First-principles data

r2SCAN predicts that tetragonal Co-Ru-Cu compound CoRuCu4 in P4/mmm, #123 (remark: doubtful: it includes the strain energy of another functional's geometry) has an energy of formation of 0.72 eV/atom.
PBE predicts that rock salt tin antimonide in Fm-3m, #225 has an energy of formation of 0.01 eV/atom.
PBE gives YGaAlN3 in Cm an energy of formation of -1.10 eV/atom.
AM05 gives a free-standing 2D crystal of ordered Hf0.5Ti0.5SSe (remark: doubtful: it includes the strain energy of another functional's geometry) an energy of formation of -1.35 eV/atom.